Compound; Space group; Case; Theory; Remark; Result
olivine-type CaMgGeO4; -; -; G0W0 with the Bethe-Salpeter equation (from r2SCAN); -; "theoretical G0W0+BSE optical gap 6.10 eV; lowest zero-momentum exciton energy EX (G0W0/BSE) 6.12 eV; theoretical excitonic binding energy entering the optical bandgap 0.68 eV"
LaNiPt3B; P6/mmm; -; r2SCAN; -; total magnetic moment per atom 0.00 Bohr magnetons per atom
Li2Nd3In4; C2/m; (1 1 0) facet; r2SCAN; -; γ_surf 0.91 J/m2
Hf6FeGa2; P-62m; -; r2SCAN; -; E_f -0.32 eV atom⁻¹
NaSrAs3O9; P-1; -; r2SCAN+rVV10; -; cell volume per atom 14.4 Å^3/atom
ordered Sr0.5Ca0.5P; P-62m; (11-21) facet; r2SCAN; may be polar; γ_surf 0.90 J/m2
Mn5Co2; R-3m; (01-15) facet; r2SCAN; -; γ_surf 2.00 J/m2
Al3AsSe3; Cm; -; HSE06; -; theoretical min. direct gap 1.98 eV
Cs5AgO2Te; P4/mmm; -; r2SCAN; -; "ρ_calc 4.38 g cm⁻³; ΔE vs. competing phases 1 meV per atom; atomisation energy per atom 2.71 eV atom⁻¹"
MgNi4O8; R-3m; -; r2SCAN+U; -; B0 127 GPa
Bi8Se3; R-3m; -; HSE06+D3; -; cell volume per atom 29.9 Å^3/atom
Cs2ZrBi2; Ibam; (130) surface; r2SCAN; -; γ_surf 0.15 J/m2